Calculated properties

triclinic Sr6Ta2O11 (space group No. 1) / r2SCAN / mean Bader basin volume (Sr): 16.9 Å³ / mean Bader basin volume (Ta): 9.8 Å³ / mean Bader basin volume (O): 15.6 Å³
hexagonal Hf2V3Ru (space group No. 194) / r2SCAN / mean Bader basin volume (Hf): 15.3 Å³ / mean Bader basin volume (V): 14.3 Å³ / mean Bader basin volume (Ru): 23.2 Å³
CsInBr4 (space group Pnma) / r2SCAN+rVV10 / mean Bader basin volume (Cs): 42.0 Å³ / mean Bader basin volume (In): 18.7 Å³ / mean Bader basin volume (Br): 43.5 Å³
tetragonal LaCoRhAs2 (space group No. 129) / r2SCAN / mean Bader basin volume (La): 19.8 Å³ / mean Bader basin volume (Co): 12.6 Å³ / mean Bader basin volume (Rh): 18.0 Å³ / mean Bader basin volume (As): 18.1 Å³
ZrTiAs2 (space group P-6m2) / r2SCAN / mean Bader basin volume (Zr): 14.4 Å³ / mean Bader basin volume (Ti): 10.5 Å³ / mean Bader basin volume (As): 25.3 Å³
HfTiMnIr (space group F-43m) / r2SCAN / mean Bader basin volume (Hf): 12.4 Å³ / mean Bader basin volume (Ti): 9.5 Å³ / mean Bader basin volume (Mn): 14.8 Å³ / mean Bader basin volume (Ir): 24.3 Å³
Ba4Pt2I (space group R-3m) / r2SCAN+rVV10 / mean Bader basin volume (Ba): 36.9 Å³ / mean Bader basin volume (Pt): 42.4 Å³ / mean Bader basin volume (I): 51.9 Å³
monoclinic Rb2Pu2TiSe6 (space group No. 12) / r2SCAN+rVV10 / mean Bader basin volume (Rb): 29.2 Å³ / mean Bader basin volume (Pu): 21.4 Å³ / mean Bader basin volume (Ti): 10.2 Å³ / mean Bader basin volume (Se): 36.6 Å³
monoclinic La4SbAsTe2 (space group No. 10) / r2SCAN+rVV10 / mean Bader basin volume (La): 24.3 Å³ / mean Bader basin volume (Sb): 42.8 Å³ / mean Bader basin volume (As): 37.0 Å³ / mean Bader basin volume (Te): 43.4 Å³
monoclinic V3O5F (space group No. 6) / r2SCAN+U / mean Bader basin volume (V): 7.2 Å³ / mean Bader basin volume (O): 11.8 Å³ / mean Bader basin volume (F): 11.0 Å³
rhombohedral LiGdPo2 (space group No. 166) / r2SCAN+rVV10 / mean Bader basin volume (Li): 4.4 Å³ / mean Bader basin volume (Gd): 19.6 Å³ / mean Bader basin volume (Po): 49.9 Å³
monoclinic Fe5O3F7 (space group No. 5) / r2SCAN+U / mean Bader basin volume (Fe): 8.5 Å³ / mean Bader basin volume (O): 13.7 Å³ / mean Bader basin volume (F): 12.6 Å³
orthorhombic Ca6Zn5Sn (space group No. 71) / r2SCAN / mean Bader basin volume (Ca): 15.4 Å³ / mean Bader basin volume (Zn): 33.1 Å³ / mean Bader basin volume (Sn): 43.4 Å³
La2AuIn7 (space group P4mm) / r2SCAN / mean Bader basin volume (La): 26.9 Å³ / mean Bader basin volume (Au): 28.5 Å³ / mean Bader basin volume (In): 26.3 Å³
monoclinic SrCr2O4 (space group No. 11) / r2SCAN+U / mean Bader basin volume (Sr): 16.9 Å³ / mean Bader basin volume (Cr): 7.7 Å³ / mean Bader basin volume (O): 13.0 Å³
tetragonal LaInBi2 (space group No. 123) / r2SCAN+rVV10 / mean Bader basin volume (La): 23.7 Å³ / mean Bader basin volume (In): 27.3 Å³ / mean Bader basin volume (Bi): 33.6 Å³